Calculated properties

compound; symmetry; system; theory; remark; result
SnPS3; R-3; 2D form, 2-layer stack; r²SCAN+rVV10; -; valence band maximum below the vacuum level 5.89 eV
ordered ReS0.5Se1.5; P-1; 2D form, 1-layer slab; MS0; -; valence band maximum below the vacuum level 5.42 eV
HfTa2MoC3; R3m; (11-20) surface plane, 4.7 Å thick layer; DFT-PBEsol; -; γ_surf 3.48 J/m2
La5RuSn2; Pbam; (010) surface plane, 12.5 Å thick layer; DFT-PBEsol; -; γ_surf 0.90 J/m2
In2Te; P-3m1; -; AM05; doubtful; DOS near E_F (about ±0.4 eV) 0.277 states/eV per atom
HfZr4PtS12; C2/m; -; r²SCAN+D3(BJ); -; E_f -1.59 eV atom⁻¹
Mg6GaO8; Fm-3m; neutral vacancy on the Mg sublattice, periodic cell with 30 atoms; DFT-HSE06; -; DOS near E_F (about ±0.4 eV) 0.505 states/eV per atom
CuPt3Co4O8; R-3m; -; PBEsol+DMFT; -; "largest long-lived d-shell local moment in the paramagnetic state 0.003 Bohr magnetons; instantaneous d-shell moment (maximum over sites) 1.048 Bohr magnetons; quasiparticle mass renormalisation 1.020"
NaAgF2; C2/m; (100) surface plane, 5.4 Å thick layer; DFT-r2SCAN; -; E_vac − E_CBM 3.40 eV
Ti3Ta3V2C4; P3m1; Ta-site Hf (site 2 of 3), on 1 of 12 sublattice sites; DFT-r2SCAN; -; "DOS near E_F (about ±0.4 eV) 0.554 states/eV per atom; electron spin polarization in an energy window around E_F 21.90 %; max. atomic spin moment m_s 1.973 Bohr magnetons"
YSc4AlN6; C2/m; (100) surface, 4.7 Å film; r²SCAN+D3(BJ); -; work function φ 3.04 eV
ZrPd2Cu; I4/mmm; (100) surface plane, 7.9 Å thick layer; r²SCAN+rVV10; -; γ_surf 2.35 J/m2